r²SCAN+U run on monoclinic Ti2O3 (space group C2/c) (remark: the magnetic order is undecided) finished: net magnetization = 0.00 μ_B/atom
r²SCAN run on YAB (YAl3(BO3)4) (space group R32) finished: calculated density = 3.74 g cm⁻³, energy relative to competing phases = -19 meV/atom, cohesive energy (E_coh) = 6.77 eV per atom; vs lab value: density = 3.72 g/cm³ (huntite type, single crystal)
r²SCAN+U run on triclinic CuZnMo2O8 (space group P1) (remark: not an altermagnet) finished: transport spin polarization for the optimal current direction = 0.00 %, maximum altermagnetic spin splitting = 0.00 eV, mean altermagnetic spin-splitting energy ⟨ΔE⟩ = 0.000 eV
HSE run on tetragonal MnO2 (space group I4/m) finished: calculated Eg^dir = 3.15 eV, calculated density = 4.34 g cm⁻³, energy relative to competing phases = -40 meV/atom; vs lab value: density = 4.21 g/cm³ (α); MnO2 (pyrolusite, P42/mnm): band gap = 0.25 eV